First-principles data

With r²SCAN, we obtain for tetragonal Al8 Cu4 Er1(100) (I4/mmm, No. 139) (half a layer of Al termination above ErAl$_{4}$) a work function of 4.1 eV. With r²SCAN, we obtain for the (0001) surface of Sr2LaMg9 (R-3m) (ending in Sr over 3 Mg) a work function of 2.1 eV. Calculations on cubic Mo1 W3(111) (Fm-3m, No. 225) (W termination above W and W) with r²SCAN yield a work function of 4.2 eV. With r²SCAN, we obtain for the (001) surface of YCo2B2 (I4/mmm) (ending in B over 2 Co) a work function of 5.5 eV. Calculations on hexagonal P1 Pt1 Tm1(10-11) (P-6m2, No. 187) (Pt termination above Tm) with r²SCAN yield a work function of 3.9 eV. With r²SCAN, we obtain for tetragonal Fe4 Ga1(101) (I4/m, No. 87) (half a layer of Fe termination above Fe, Fe and Ga) a work function of 3.9 eV. With r²SCAN, we obtain for tetragonal Cu1 Ga2 Pt1 Sr1(001) (P4/nmm, No. 129) (half a layer of Sr termination above Ga) a work function of 2.3 eV. With r²SCAN, we obtain for tetragonal Pt2 Sb1 Y5(110) (I4/mcm, No. 140) (Pt termination above 2 Y) a work function of 3.3 eV. With r²SCAN, we obtain for cubic Ca3 Ir4 Si4(100) (I-43m, No. 217) (2 Ir termination above 2 Si) a work function of 4.9 eV. Calculations on hexagonal Rh1 Si3 Y2(0001) (P6$_{3}$/mmc, No. 194) (half a layer of Y termination above Rh) with r²SCAN yield a work function of 2.3 eV. With r²SCAN, we obtain for orthorhombic Au3 In1(010) (Pmmn, No. 59) (half a layer of AuIn termination above 2 Au) a work function of 4.7 eV. With r²SCAN, we obtain for cubic Eu1 Sn3(100) (Pm-3m, No. 221) (half a layer of EuSn termination above 2 Sn) a work function of 2.7 eV. Calculations on cubic Sn1 V3(111) (Pm-3n, No. 223) (half a layer of V termination above Sn) with r²SCAN yield a work function of 4.1 eV. With r²SCAN, we obtain for the (001) surface of Ca4Ni3(CN)2C (C2/m) (ending in Ca over N) a work function of 2.3 eV. Calculations on the (001) surface of Ba2SbTeSe5 (Cmc21) (ending in half a plane of Se over Se and Sb) with r2SCAN+rVV10 yield a work function of 5.5 eV. Calculations on the (0001) facet of hexagonal iridium (Ir) (P6$_{3}$/mmc, No. 194) (Ir termination above Ir) with r²SCAN yield a work function of 5.5 eV. Experimentally, Ir (Fm-3m) has a work function of 5.67 eV (one particular crystal face). Calculations on the (011) surface of Fe2Al3Si3 (P21/c) (ending in Si over Si and Fe3Al4Si) with r²SCAN yield a work function of 4.5 eV. With r2SCAN+rVV10, we obtain for the (01-13) surface of CoTe2 (P-3m1) (ending in Te over Co) a work function of 5.1 eV. Calculations on cubic Ru2 Sc1 Ti1(110) (Fm-3m, No. 225) (Ru2 Sc1 Ti1 termination above Ru2 Sc1 Ti1) with r²SCAN yield a work function of 4.2 eV. Calculations on the (01-12) surface of MgZr2 (R-3m) (ending in Mg over Zr) with r²SCAN yield a work function of 4.0 eV. With r²SCAN, we obtain for stannite copper manganese tin selenide(110) (Cu$_{2}$Se$_{2}$ termination above MnSnSe$_{2}$) a work function of 5.5 eV. Calculations on NiAs-type platinum monobismuthide(0001) (Pt termination above Bi) with r²SCAN yield a work function of 4.7 eV. Calculations on CsCl-type GdCd(110) (Pm-3m, No. 221) (GdCd termination above GdCd) with r²SCAN yield a work function of 3.5 eV. Calculations on the (111) surface of Cu6GaO8 (Fm-3m) (ending in 3 O over Cu3Ga) with r²SCAN yield a work function of 6.2 eV. With r²SCAN, we obtain for hexagonal Be2 Re1(10-10) (P6$_{3}$/mmc, No. 194) (half a layer of Be termination above 2 Be and Re$_{2}$Be) a work function of 4.7 eV. With r²SCAN, we obtain for CsCl-type CaPd(100) (Pm-3m, No. 221) (Ca termination above Pd) a work function of 3.1 eV. Calculations on full-Heusler Co$_{2}$CrAl(110) (Co$_{2}$CrAl termination above Co$_{2}$CrAl) with r²SCAN yield a work function of 4.7 eV. With r²SCAN, we obtain for cubic Al2 Ni1 O1 Ti3(100) (Fd-3m, No. 227) (Ti termination above 2 Al) a work function of 4.0 eV. With r²SCAN, we obtain for NiAs-type vanadium phosphide(0001) (half a layer of P termination above V) a work function of 5.2 eV. With r²SCAN, we obtain for the (10-1) surface of AgRhF6 (P-1) (ending in F over 2 F) a work function of 8.0 eV. With r²SCAN, we obtain for hexagonal P3 Sc7(0001) (P6$_{3}$mc, No. 186) (half a layer of Sc termination above Sc) a work function of 3.4 eV. Calculations on cubic Al1 Au4(111) (P2$_{1}$3, No. 198) (3 Au termination above 3 Au and 3 Al) with r²SCAN yield a work function of 5.0 eV.